Task: estimate the HISS result for V_Ge-V_Ge in α-germanium (net spin moment: 1 μB for charge -1, 2 μB for charge -2) (remark: the spin is unsure; the carrier changes its orbital on the way; from an extrapolated curve; such barriers missed their lab check, and real ones can be far lower).
Answer: classical electron-capture energy barrier from the crossing of the configuration-coordinate curves, initial charge -1 0.16 eV

Q: What does DD-r2SCAN give for P on Si's site in ZrSiO4 (I41/amd) (net spin 1 μB at charge -2 and 0 μB at charge -3, in a metastable form at charge -2) (remark: it has rearranged away from the named sites; one charge is never the lowest (negative U); such barriers missed their lab check, and real ones can be far lower)?
A: The classical electron-capture energy barrier from the crossing of the configuration-coordinate curves, initial charge -2 is 0.01 eV and the Marcus barrier for electron capture in charge state -2 is 0.02 eV.

Q: What does HISS give for a Cd_Ga center in β-gallium sesquioxide (C2/m) (Ga sublattice position coordinated by 6 O atoms, mean separation 2.00 Å, total spin magnetization 1 μB (charge state 0), 0 μB (charge state -1)) (remark: such barriers missed their lab check, and real ones can be far lower)?
A: The classical electron-capture energy barrier from the crossing of the configuration-coordinate curves, initial charge 0 is 1.13 eV and the Marcus barrier for electron capture in charge state 0 is 1.67 eV.

Q: What does HISS give for Zr_Si-Hᵢ in quartz (silicon(IV) oxide) (P3₂21) (μ_tot(q = 0) = 1 μB, μ_tot(q = -1) = 0 μB, q = -1 in a metastable atomic configuration) (remark: one charge is never the lowest (negative U); one vibration describes it poorly; such barriers missed their lab check, and real ones can be far lower)?
A: The classical electron-capture energy barrier from the crossing of the configuration-coordinate curves, initial charge 0 is 0.13 eV, the Marcus barrier for electron capture in charge state 0 is 0.02 eV and the Eb (Marcus), hole capture, q = -1 is 0.81 eV.

Q: What does HISS give for an Ag_Zr center in monoclinic zirconium(IV) oxide (P2₁/c) (net spin moment: 1 μB for charge 0, 0 μB for charge -1) (remark: one charge is never the lowest (negative U); the same atoms are lower as another defect; the host also self-traps holes; from an extrapolated curve; such barriers missed their lab check, and real ones can be far lower)?
A: The classical h⁺ capture barrier (CCD curve crossing, q_initial = -1) is 0.01 eV.

Q: What does DFT-HSE06 give for Al_Si-Al_Si in 4H-carborundum (P6₃mc) (kk configuration on Si sites, total magnetic moment 2 μ_B for q = 0 and 1 μ_B for q = -1, metastable configuration for q = -1) (remark: the spin is unsure; from an extrapolated curve; such barriers missed their lab check, and real ones can be far lower)?
A: The classical h⁺ capture barrier (CCD curve crossing, q_initial = -1) is 0.00 eV and the Eb (Marcus), hole capture, q = -1 is 0.00 eV.

Q: What does DFT-r2SCAN give for Sc_Al-Hᵢ in wurtzite aluminium nitride (μ_tot(q = +1) = 0 μB, μ_tot(q = 0) = 1 μB, q = 0 in a metastable atomic configuration) (remark: one charge is never the lowest (negative U); such barriers missed their lab check, and real ones can be far lower)?
A: The classical electron-capture energy barrier from the crossing of the configuration-coordinate curves, initial charge +1 is 0.02 eV and the Marcus barrier for electron capture in charge state +1 is 0.03 eV.

Q: What does HISS give for N_As-Hᵢ in zincblende gallium monoarsenide (F4̄3m) (μ_tot(q = 0) = 1 μB, μ_tot(q = -1) = 0 μB, q = -1 in a metastable atomic configuration) (remark: such barriers missed their lab check, and real ones can be far lower)?
A: The classical electron-capture energy barrier from the crossing of the configuration-coordinate curves, initial charge 0 is 0.03 eV, the Marcus barrier for electron capture in charge state 0 is 0.03 eV and the Eb (Marcus), hole capture, q = -1 is 1.19 eV.

Q: What does DFT-r2SCAN give for Zn on Al's site next to interstitial H in alpha-Al2O3 (R-3c) (net spin 2 μB at charge +2 and 1 μB at charge +1) (remark: it has rearranged away from the named sites; one vibration describes it poorly; one charge would lose its carrier to a band; from an extrapolated curve; such barriers missed their lab check, and real ones can be far lower)?
A: The classical h⁺ capture barrier (CCD curve crossing, q_initial = +1) is 0.62 eV.

Task: estimate the DFT-HSE06 result for C_Si-Hf_Si in beta-trisilicon tetranitride (P6₃/m) (net spin moment: 0 μB for charge -2, 1 μB for charge -3) (remark: it has rearranged away from the named sites; such barriers missed their lab check, and real ones can be far lower).
Answer: classical electron-capture energy barrier from the crossing of the configuration-coordinate curves, initial charge -2 0.02 eV and Marcus barrier for electron capture in charge state -2 0.01 eV

Task: estimate the DFT-HSE06 result for a Ge_La center in hexagonal lanthanum sesquioxide (P3̄m1) (μ_tot(q = 0) = 1 μB, μ_tot(q = -1) = 0 μB, q = -1 in a metastable atomic configuration) (remark: one charge is never the lowest (negative U); one vibration describes it poorly; such barriers missed their lab check, and real ones can be far lower).
Answer: classical electron-capture energy barrier from the crossing of the configuration-coordinate curves, initial charge 0 0.12 eV and Marcus barrier for electron capture in charge state 0 0.06 eV

Q: What does DFT-r2SCAN give for C_O-Si_Hf in monoclinic hafnium(IV) oxide (P2₁/c) (O sublattice position coordinated by 3 Hf atoms, mean separation 2.08 Å, total spin magnetization 1 μB (charge state +3), 0 μB (charge state +2)) (remark: it has rearranged away from the named sites; such barriers missed their lab check, and real ones can be far lower)?
A: The classical electron-capture energy barrier from the crossing of the configuration-coordinate curves, initial charge +3 is 0.52 eV and the Marcus barrier for electron capture in charge state +3 is 0.34 eV.

Q: What does DFT-r2SCAN give for Co on Ti's site in tetragonal SrTiO3 (I4/mcm) (net spin 2 μB at charge +1 and 1 μB at charge 0) (remark: the same atoms are lower as another defect; the spin is unsure; depends on the cell's size; may include a distortion of the host itself; such barriers missed their lab check, and real ones can be far lower)?
A: The classical h⁺ capture barrier (CCD curve crossing, q_initial = 0) is 0.08 eV.

Task: estimate the DFT-HSE06 result for B on Si's site next to interstitial Si in diamond cubic Si (Fd-3m) (net spin 0 μB at charge +1 and 1 μB at charge 0) (remark: one charge is never the lowest (negative U); the carrier changes its orbital on the way; such barriers missed their lab check, and real ones can be far lower).
Answer: classical h⁺ capture barrier (CCD curve crossing, q_initial = 0) 0.14 eV

Q: What does DD-r2SCAN give for V_O-V_Zr in ordered Hf₀.₅Zr₀.₅O₂ (Pc) (O site, 1 Hf + 2 Zr neighbours at a mean 2.11 Å, net moment 1 μB at charge +1 and 0 μB at charge 0, metastable form at charge +1) (remark: the carrier changes its orbital on the way; the host also self-traps holes; from an extrapolated curve; such barriers missed their lab check, and real ones can be far lower)?
A: The classical h⁺ capture barrier (CCD curve crossing, q_initial = 0) is 0.00 eV.

Q: What does DD-r2SCAN give for Cu_Zn-V_Zn in B4 zinc monoxide (net spin moment: 4 μB for charge +1, 3 μB for charge 0) (remark: the spin is unsure; a lower electronic state was found; the carrier changes its orbital on the way; from an extrapolated curve; such barriers missed their lab check, and real ones can be far lower)?
A: The classical electron-capture energy barrier from the crossing of the configuration-coordinate curves, initial charge +1 is 0.56 eV and the classical h⁺ capture barrier (CCD curve crossing, q_initial = 0) is 0.00 eV.

Task: estimate the DD-r2SCAN result for a N_O center in anatase (titanium(IV) oxide) (μ_tot(q = +4) = 1 μB, μ_tot(q = +3) = 2 μB, q = +4 in a metastable atomic configuration) (remark: it has rearranged away from the named sites; one charge is never the lowest (negative U); one vibration describes it poorly; the host also self-traps holes; such barriers missed their lab check, and real ones can be far lower).
Answer: classical h⁺ capture barrier (CCD curve crossing, q_initial = +3) 0.00 eV

Task: estimate the DFT-r2SCAN result for a Fe_Sn center in rutile tin(IV) oxide (P4₂/mnm) (net spin moment: 4 μB for charge 0, 5 μB for charge -1) (remark: such barriers missed their lab check, and real ones can be far lower).
Answer: classical electron-capture energy barrier from the crossing of the configuration-coordinate curves, initial charge 0 0.00 eV, Marcus barrier for electron capture in charge state 0 0.01 eV, classical h⁺ capture barrier (CCD curve crossing, q_initial = -1) 0.00 eV and Eb (Marcus), hole capture, q = -1 0.00 eV

Q: What does DFT-HSE06 give for Li_Ga-Zn_Ga in wurtzite gallium mononitride (P6₃mc) (net spin moment: 1 μB for charge -2, 0 μB for charge -3) (remark: the pair isn't bound at some charges; from an extrapolated curve; such barriers missed their lab check, and real ones can be far lower)?
A: The classical h⁺ capture barrier (CCD curve crossing, q_initial = -3) is 1.16 eV.

Task: estimate the HISS result for a V_O center in wurtzite beryllium monoxide (net spin moment: 0 μB for charge 0, 1 μB for charge -1) (remark: one charge is never the lowest (negative U); the carrier changes its orbital on the way; from an extrapolated curve; such barriers missed their lab check, and real ones can be far lower).
Answer: classical electron-capture energy barrier from the crossing of the configuration-coordinate curves, initial charge 0 0.00 eV

Task: estimate the HISS result for F on O's site in cubic Y2O3 (Ia-3) (net spin 0 μB at charge +1 and 1 μB at charge 0) (remark: the carrier changes its orbital on the way; from an extrapolated curve; such barriers missed their lab check, and real ones can be far lower).
Answer: classical electron-capture energy barrier from the crossing of the configuration-coordinate curves, initial charge +1 0.11 eV and Marcus barrier for electron capture in charge state +1 0.11 eV

Task: estimate the HISS result for a Pd_In center in cubic indium monophosphide (F4̄3m) (net spin moment: 2 μB for charge -1, 1 μB for charge -2) (remark: the spin is unsure; from an extrapolated curve; such barriers missed their lab check, and real ones can be far lower).
Answer: classical electron-capture energy barrier from the crossing of the configuration-coordinate curves, initial charge -1 0.03 eV and classical h⁺ capture barrier (CCD curve crossing, q_initial = -2) 2.19 eV

Task: estimate the HISS result for a Ca_In center in cubic diindium trioxide (In sublattice position coordinated by 6 O atoms, mean separation 2.18 Å, total spin magnetization 1 μB (charge state 0), 0 μB (charge state -1)) (remark: the same atoms are lower as another defect; the host also self-traps holes; from an extrapolated curve; such barriers missed their lab check, and real ones can be far lower).
Answer: classical h⁺ capture barrier (CCD curve crossing, q_initial = -1) 0.00 eV and Eb (Marcus), hole capture, q = -1 0.01 eV

Q: What does DD-r2SCAN give for Hᵢ-Oᵢ in zincblende Si₀.₅Ge₀.₅ (ordered alloy, total magnetic moment 0 μB for q = +1 and 1 μB for q = 0, metastable configuration for q = +1) (remark: one charge is never the lowest (negative U); the carrier moves to other atoms on the way, and a lower barrier may exist; one vibration describes it poorly; such barriers missed their lab check, and real ones can be far lower)?
A: The classical h⁺ capture barrier (CCD curve crossing, q_initial = 0) is 0.05 eV.

Task: estimate the HISS result for a Mn_Mg center in B1 magnesium monoxide (net spin moment: 3 μB for charge +2, 4 μB for charge +1) (remark: such barriers missed their lab check, and real ones can be far lower).
Answer: classical h⁺ capture barrier (CCD curve crossing, q_initial = +1) 0.01 eV and Eb (Marcus), hole capture, q = +1 0.00 eV

Task: estimate the DD-r2SCAN result for Ga_Zn-Zn_Ga in InGaZnO₄ (indium gallium zinc oxide) (P2/m) (cation-ordered cell, M = 1 μB at charge +1, M = 0 μB at charge 0, metastable structure in charge state +1) (remark: such barriers missed their lab check, and real ones can be far lower).
Answer: classical electron-capture energy barrier from the crossing of the configuration-coordinate curves, initial charge +1 0.75 eV

Task: estimate the DFT-r2SCAN result for a Teᵢ center in zincblende cadmium(II) telluride (F4̄3m) (net spin moment: 0 μB for charge +2, 1 μB for charge +1) (remark: the same atoms are lower as another defect; one vibration describes it poorly; one charge would lose its carrier to a band; from an extrapolated curve; such barriers missed their lab check, and real ones can be far lower).
Answer: classical electron-capture energy barrier from the crossing of the configuration-coordinate curves, initial charge +2 0.23 eV, Marcus barrier for electron capture in charge state +2 0.09 eV and Eb (Marcus), hole capture, q = +1 0.28 eV

Task: estimate the DFT-r2SCAN result for a Fe_Ge center in rutile germanium(IV) oxide (μ_tot(q = 0) = 4 μB, μ_tot(q = -1) = 5 μB, q = 0 in a metastable atomic configuration) (remark: a lower electronic state was found; such barriers missed their lab check, and real ones can be far lower).
Answer: classical electron-capture energy barrier from the crossing of the configuration-coordinate curves, initial charge 0 0.09 eV, Marcus barrier for electron capture in charge state 0 0.14 eV, classical h⁺ capture barrier (CCD curve crossing, q_initial = -1) 0.00 eV and Eb (Marcus), hole capture, q = -1 0.00 eV

Q: What does DFT-r2SCAN give for a V_Ga center in zincblende gallium monophosphide (net spin moment: 3 μB for charge 0, 2 μB for charge -1) (remark: the spin is unsure; the carrier changes its orbital on the way; from an extrapolated curve; such barriers missed their lab check, and real ones can be far lower)?
A: The classical electron-capture energy barrier from the crossing of the configuration-coordinate curves, initial charge 0 is 1.80 eV and the classical h⁺ capture barrier (CCD curve crossing, q_initial = -1) is 0.03 eV.

Task: estimate the DFT-r2SCAN result for a Co_B center in zincblende boron nitride (net spin moment: 1 μB for charge +1, 2 μB for charge 0) (remark: the carrier changes its orbital on the way; from an extrapolated curve; such barriers missed their lab check, and real ones can be far lower).
Answer: classical h⁺ capture barrier (CCD curve crossing, q_initial = 0) 0.20 eV

Q: What does DD-r2SCAN give for vanadium on the Hf site in zircon-type hafnium(IV) silicate (net spin moment: 2 μB for charge -1, 3 μB for charge -2) (remark: from an extrapolated curve; such barriers missed their lab check, and real ones can be far lower)?
A: The classical electron-capture energy barrier from the crossing of the configuration-coordinate curves, initial charge -1 is 0.44 eV.